Crystal; Symmetry; Theory; Remark; Net moment [μB per atom]
Na₈Tl₇Ni₈InF₄₈; P312; HSE06 hybrid DFT; the magnetic order is undecided; 0.0
lanthanum aluminum rhodium oxide La₂₄Al₇RhO₄₈; Cm; HSE06 hybrid DFT; the magnetic order is undecided; 0.0
Sr₃Au₄Al₄ intermetallic; I4̄3m; r2SCAN meta-GGA; -; 0.0
VW₂₃Rh₄₈ intermetallic; Pm; r2SCAN meta-GGA; -; 0.0
Mn₁₁Pb₈ intermetallic; Pnma; r2SCAN meta-GGA; -; 2.3
Sc5BS4; I4/m; r2SCAN meta-GGA; -; 0.0
ErMoN2; Pnma; r2SCAN meta-GGA; 4f moments left out; 0.0
calcium nickel aluminum phosphide Ca₂Ni₇AlP₃; I4̄m2; r2SCAN meta-GGA; -; 0.0